Zr3NbO (Pm-3m) by DFT (r2SCAN) => interband contribution to ε2 at 0.5 eV 35, interband contribution to ε2 at 0.75 eV 50, interband contribution to ε2 at 1 eV 55, interband contribution to ε2 at 1.25 eV 46, interband contribution to ε2 at 1.5 eV 25, interband contribution to ε2 at 2 eV 22
Hf4GaC2As (P-6m2) by DFT (r2SCAN) => unscreened free-electron (Drude) plasma energy 4.32 eV, minimum unscreened plasma energy over polarizations 2.26 eV, energy of the lowest plasmon mode 19.98 eV, solar absorptance at zero transmittance 49 %, visible light transmittance of a 10 nm film 32 %, width of the hyperbolic region 0.00 eV
Al23B50 (P-1) by DFT (r2SCAN) => mean net atomic charge of Al from Bader analysis 2.35 e, mean net atomic charge of B from Bader analysis -1.08 e
Ba6Sr10Ca (P-31m) by DFT (r2SCAN) => 5p orbital population per Ba atom (occupied states) 6.0, Ba 5p-band center vs. EF (occupied states) -14.57 eV
K3Ba2OsO6 (C2/m) by DFT (r2SCAN) => average volume per atom 17.7 A^3/atom
TlNiInCl6 (P312) by r²SCAN+U+rVV10 => in-plane (ab) electron effective mass 13 m0, electron effective mass along [001] 9.5 m0
Mg4PuN5 (I4/m) by DFT (r2SCAN) => unsigned on-site spin magnetic moment (Pu, w/ SOC) 1.14 Bohr magnetons
Ta2RuPd (P4/mmm) by DFT (r2SCAN) => intraband plasma frequency 5.14 eV, √⟨v_F²⟩ 4.83 ×10⁵ m/s, ρ0 × λ 9.91 ×10⁻¹⁶ Ω m², lowest plasma frequency ωp 3.28 eV, largest principal plasma frequency 5.85 eV, best-axis ρλ 7.59 ×10⁻¹⁶ Ω m²